Computed values

Within r2SCAN, wurtzite Al0.75Sc0.25N with Zn on 2.08% of the cation sites and O on 2.08% of the anion sites (stress-free, one quasi-random Al35Sc12ZnN47O cell) (remark: not checked against measurements) is found to have a unit-cell parameter a of 3.222 Å and a cell length c of 5.026 Å. Within r2SCAN molecular dynamics, one impact of a neutral 5 eV H atom on bare W(110) slab (incident along the normal, aimed at a point 0.1 Å from the highest W atom, on a line that passes 0.10 Å from W at the top and 1.48 Å from W 2.1 Å below the top, slab at 0 K, at the moment of the greatest force on the projectile) (remark: one trajectory, not a mean; leaves out the loss to the electrons, which may be larger) is found to have a total force on the impinging particle of 35.8 eV/Å, a distance r from the incident particle to the nearest W atom of 1.09 Å, a vertical distance of the projectile below the host's top atom (negative above it) of -1.09 Å and an instantaneous projectile kinetic energy of 0.04 eV. the dissociation of Ta(NH3)I3* into Ta(NH3)I2* and I* on N-terminated ε-TaN(10-11) was studied in optB88-vdW//rev-vdW-DF2 (remark: this method puts whole depositions too far uphill), where its reaction energy at infinite separation of the adsorbed species equals -0.61 eV. Within rev-vdW-DF2, the reaction Ni(tmeda)* → Ni* + tmeda* on Ni-terminated δ-Ni2Si(100) (axes b < a < c) (tmeda: tetramethylethylenediamine) (remark: this method puts whole depositions too far uphill) is found to have a reaction energy at infinite separation of the adsorbed species of 0.05 eV. Within rev-vdW-DF2 on r2SCAN+rVV10 geometries, the reaction Si-O + HBr → Si-Br + H-O of one molecule with one Si-O bond in SiO2 in the amorphous state (mean over 3 typical bonds) (remark: barely checked against measurements; a learned potential made the glass; probably about 0.2 eV too low, to judge by coupled cluster on molecules; at some sites the attacked bond doesn't fully break) is found to have a transition state energy E_TS (referenced to the free gas and pristine glass) of 1.65 eV and an E_TS − E(lowest state of the molecule beside the bond) of 1.62 eV. cation-codoped polar orthorhombic Hf0.5Zr0.5O2 containing Ca (6.25% of cation sites) and Nb (12.5% of cation sites) (stress-free, one quasi-random Hf13Zr13Nb4Ca2O64 cell, single domain, axis 1 the long one and 3 along the polarization as counted from fluorite) was studied in r2SCAN+rVV10 (remark: not checked against measurements), where its piezoelectric constant e33 equals -1.70 C/m2, its piezoelectric constant e31 equals -1.95 C/m2, its piezoelectric constant e32 equals -1.83 C/m2, its piezoelectric constant e15 equals -0.19 C/m2 and its piezoelectric constant e24 equals 0.84 C/m2. Within a mean-field microkinetic model on optB88-vdW//rev-vdW-DF2 (worse than guessing on published processes), thermal ALD of NbSi2 on Si-terminated NbSi2(10-12) from NbCp(CO)4, then SiHCl3, then H2 (doses: 10 Pa for 2 s then 100 Pa for 10 s then 100 Pa for 10 s, with 5 s purges) (remark: this model missed its lab check; the model has no sink for the precursor's carbon, so any that stays limits growth; saturation is unsure, as dense layers rebuild the surface; etching, with solid NbC favoured; that may be false, as this functional puts deposition too far uphill; the amount may depend on the film's assumed reach) is found to have a net areal density of Nb atoms added per cycle at 400 °C of -2.6 atoms/nm² and a net areal density of Si atoms added per cycle at 400 °C of -5.3 atoms/nm². the elementary step RhCl3* + * → RhCl2* + Cl* on Rh(211) was studied in harmonic transition-state theory on optB88-vdW//rev-vdW-DF2 (remark: the same calculation in rev-vdW-DF2 missed its lab check on barriers; it probably has a faster way to split), where its log10 of the rate constant of the forward reaction in s⁻¹ at 200 °C equals 11.8, its log10 of the rate constant of the forward reaction in s⁻¹ at 300 °C equals 11.9, its log10 of the rate constant of the forward reaction in s⁻¹ at 400 °C equals 12.0, its log10 of the reverse reaction rate per site in s⁻¹ at unit coverages and 300 °C equals 8.1 and its log₁₀ of the surface reaction probability per collision from the gas phase at 300 °C equals 0.0. Within RPBE ΔSCF on r2SCAN+rVV10 geometries, a Cl atom (in a molecule with no bond to the surface; bonded to 2 F) of intact adsorbed ClF3 on Ru(0001), with a quarter layer of O in hcp hollows (2×2) (coverage 0.99 per nm²) (remark: not checked against measurements; partly dissociated, with a bond stretched by over 18%; at best metastable, as a reacted form is lower; a charge-transfer final state, so the main line may lie higher) is found to have a Cl 2p3/2 binding energy shift relative to Cl bonded to 3 F in gas-phase ClF3, with the work function of the adsorbate-free surface added of -6.65 eV. B solute atom at the Σ9 (221) symmetric tilt grain boundary about the [1-10] axis in body-centred cubic Mo (one solute atom per 0.89 nm²) was studied in RPBE (remark: only its sign in r2SCAN was checked against measurements), where its Rice-Wang change in work of separation per solute atom, solute at its most stable site on either fracture surface (negative if embrittling) equals 0.57 eV. Within PBEsol on HSE06 geometries, the mean line of the regular Si atoms inside the Si in a stack of Si(001)/SiO2/Al2O3 stack (remark: one small model of the interface; the frozen core made Si's shifts 12% too large in test molecules) is found to have an atom-to-atom standard deviation σ of the Si 2p chemical shift (initial state) of 0.08 eV. Within transition-state theory on ωB97M-V//r2SCAN+rVV10, the reaction [C5H7O2]* + HfCp2Me2 → Me* + [C5H7O2]Hf(C5H5)2Me (HfCp2Me2 = bis(cyclopentadienyl)dimethylhafnium) at a full inhibitor layer of acetylacetone (enol) (bound by Hacac + NH2* → C5H7O2* + NH3; 3.4 per nm²), less one molecule per cell, on amorphous Si3N4 surface with 4.3 NH2 nm⁻² and 4.3 NH nm⁻² (1.16 nm² cell, gas at 10 Pa) (remark: not checked against measurements; from a constrained structure, not a true saddle; its edge-sharing tetrahedra may be unusually reactive; one patch of a glass that a learned potential made; the final products' energy is unknown; the slab has a lower form; with estimated vibrations) is found to have a log10 of the site-normalised net rate (s⁻¹) at 150 °C, parallel reactions not considered of -47.7, a log10 of the site-normalised net rate (s⁻¹) at 250 °C, parallel reactions not considered of -39.2 and a log10 of the site-normalised net rate (s⁻¹) at 350 °C, parallel reactions not considered of -33.3. Interstitial Ta in 3C-SiC (F-43m) (charge +3, no free-carrier scattering, 1e20 defects/cm³) was studied in r2SCAN + T-matrix and Boltzmann transport (remark: this method missed its lab check on dopants that give free carriers; the defect's scattering is probably a little low; may not be converged in the phonon mesh), where its phonon thermal conductivity at 200 K equals 134 W m⁻¹ K⁻¹, its phonon thermal conductivity at 400 K equals 100 W m⁻¹ K⁻¹ and its phonon thermal conductivity at 600 K equals 80.7 W m⁻¹ K⁻¹. Within r2SCAN+rVV10, the reaction Hf-O + HBr → Hf-Br + H-O of one molecule with one Hf-O bond in HfO2 in the amorphous state (at one 2.21 Å bond picked for a low transition state, with the attacked Hf bonded to 7 O, and the leaving O to 3 Hf at angles of 93° and 122° to the bond, before the molecule comes) (remark: a learned potential made the glass) is found to have a partial charge of the attacked hafnium from Bader analysis of 2.66 e and a net Bader charge on the departing O of -1.29 e. Ir at an interstitial site in sapphire (alumina) (net spin 0 μB at charge +3 and 1 μB at charge +2, in a metastable form at charge +2) was studied in DD-r2SCAN (remark: the same atoms are lower as another defect), where its mass-weighted structural difference ΔQ = (Σ m_i ΔR_i²)^½ between charge states +3 and +2 equals 2.01 amu^½ Å and its maximum displacement of any atom between the q = +3 and q = +2 geometries equals 0.23 Å. Within r2SCAN+rVV10, the reaction O-H* + Hf(NMe2)4 → O-Hf(NMe2)3* + HNMe2 (Hf(NMe2)4 = tetrakis(dimethylamido)hafnium) on non-crystalline RuO2 skin on Ru(0001) carrying 3.8 OH groups per nm² (native oxide of ruthenium, modelled) (1.57 nm² cell) (remark: this method missed its lab check on barriers; a structure isn't fully relaxed; includes a change of the surface's moments; includes a rearrangement of the surface; one patch of a glass that a learned potential made) is found to have a reaction barrier from the adsorbed state of 0.49 eV. the reaction cyclo[CH(SiCl)CHCHCHCH]* → cyclo[CH(Si)CHCHCHCH]* + Cl* on Si-terminated PtSi(011) (axes b < a < c) was studied in RPBE//rev-vdW-DF2 (remark: only an estimate, as no saddle converged), where its forward barrier E_a,fwd, referenced to the adsorbed reactant equals 0.49 eV. monoclinic (P21/c) HfO2 with Be on 6.25% of the cation sites and compensating vacancies on 3.12% of the O sites (stress-free, one quasi-random Hf30Be2O62 cell) was studied in LDA (remark: not checked against measurements), where its smallest of the three pseudocubic lattice parameters equals 5.063 Å, its length of the middle pseudocubic axis equals 5.101 Å and its max(a_pc, b_pc, c_pc) equals 5.242 Å. Within HSE06 on r2SCAN geometries, an O atom (bonded to 3 In; 3.19 Å from the defect) at an O vacancy (charge 0; the missing O was bonded to 2 In and 1 Zn; nearest metals In at 1.7 Å, In at 1.9 Å, Zn at 2.1 Å, In at 3.4 Å and In at 3.5 Å) in amorphous In-Ga-Zn-O (In:Ga:Zn = 10:1:1) (remark: such values missed their lab check; a learned potential made the glass; it may ionize in a larger cell) is found to have a ¹⁷O quadrupole coupling C_Q (eQV_zz/h) of -3.82 MHz. aqueous [RuF4(OH)2]²⁻ (octahedral, triplet) was studied in B3LYP-D4/C-PCM with no outer waters, where its oxygen–hydrogen bond length for the most positive hydrogen equals 0.972 Å, its zero point energy E_ZP equals 89.5 kJ/mol and its ligancy of Ru equals 6. A Ga-vacancy complex in face-centered cubic iridium (in the lowest form on its migration path) was studied in r2SCAN (remark: the same calculation in PBEsol missed its lab check), where its P_min, lowest principal value of the elastic dipole tensor P_ij (P > 0 for expansion) equals -12.6 eV, its median of the three elastic dipole tensor eigenvalues (positive when the crystal tends to expand) equals -12.0 eV and its P_1 (elastic dipole principal values ordered P_1 ≥ P_2 ≥ P_3, positive for dilatation of the crystal) equals -11.1 eV. Rh on Zr's site in amorphous ZrB2 (mean over sites) was studied in RPBE on r2SCAN geometries (remark: not checked against measurements; a learned potential made the glass; some hops differ from the host atom's; sites were chosen for an easy hop of the host's atom), where its solute–vacancy binding energy for an adjacent Zr vacancy (positive = attraction) equals 0.12 eV and its E_a(vacancy hop) − E_a(Zr self-hop), from barrier difference minus vacancy binding equals -0.22 eV. As on Si's site next to Zn on Si's site in diamond cubic Si (Fd-3m) (charge +1, spin 1, about C3v symmetry, nucleus: Si with 3 Si at 2.33 to 2.35 Å and 1 Zn at 2.44 Å, 2.44 Å from the atom with the most spin, mean of 3 alike) was studied in DD-PBE0 on HSE06 geometries (remark: the ground state is unsure; probably depends on the cell's size; the isotropic part lacks core polarization), where its isotropic ²⁹Si hyperfine parameter A_iso equals -21.2 MHz and its anisotropic part b of the silicon-29 hyperfine interaction (where A∥ = a + 2b) equals -10.8 MHz. Within HSE06 (relaxed in HSE06), interstitial H in amorphous InGaZnO4 of low density (5.53 g/cm³) (mean over sites, Fermi level at the conduction band minimum, against ½H2) (remark: a learned potential made the glass; not checked against measurements; some of its traps are shallow in r2SCAN, and may ionise in a larger cell) is found to have a defect formation energy, q = -1 of 0.29 eV.